## (211)-oriented tetragonal BaO3 surface [P-421m, tetragonal]
r2SCAN+rVV10 results
remark: may be polar
surface energy per unit area: 0.88 J/m2

## (0001)-oriented rhombohedral RbKSn2O3 surface [R-3m, rhombohedral]
r²SCAN results
surface energy per unit area: 0.27 J/m2

## (101)-oriented tetragonal MgBeSe2 surface [I-42d, tetragonal]
r²SCAN results
surface energy per unit area: 0.65 J/m2

## Re2O7 [P21/c], (001) surface
r²SCAN results
surface energy per unit area: 0.04 J/m2

## (010)-oriented triclinic Be11Al2Si11P24 surface [P1, triclinic]
r²SCAN results
remark: may be polar
surface energy per unit area: 1.40 J/m2

## (100)-oriented tetragonal MoSn15Ge16Si32 surface [P-4, tetragonal]
r²SCAN results
remark: may be polar
surface energy per unit area: 1.10 J/m2

## (101)-oriented triclinic Bi8In3IrTa3SbO28 surface [P1, triclinic]
r²SCAN results
remark: may be polar
surface energy per unit area: 0.89 J/m2

## (100)-oriented tetragonal Ti2Fe4GeSi surface [P4/mmm, tetragonal], spin-unpolarized
PBEsol results
remark: may be polar
surface energy per unit area: 2.80 J/m2

## (20-21)-oriented hexagonal ScPd3 surface [P63/mmc, hexagonal]
r²SCAN results
surface energy per unit area: 1.69 J/m2

## (01-15)-oriented rhombohedral RaB2O4 surface [R-3, rhombohedral]
r2SCAN+rVV10 results
surface energy per unit area: 0.46 J/m2

## (10-1)-oriented monoclinic NiZr2N3 surface [P21/m, monoclinic]
r²SCAN results
surface energy per unit area: 1.31 J/m2

## (11-1)-oriented monoclinic Na4B2O5 surface [C2/c, monoclinic]
r²SCAN results
remark: perhaps lowered by a distortion
surface energy per unit area: 0.29 J/m2